According to VASP (PBE, half hole), the HO–Si–Si(O)–Cl surface dimer has a O 1s shift of -0.34 eV.